DFT results

- Mo0.75W0.25Te2 on PtSSe: HSE06 with r²SCAN's spin-orbit shift calculated bandgap of PtSSe 2.11 eV, calculated bandgap of Mo₀.₇₅W₀.₂₅Te₂ 1.33 eV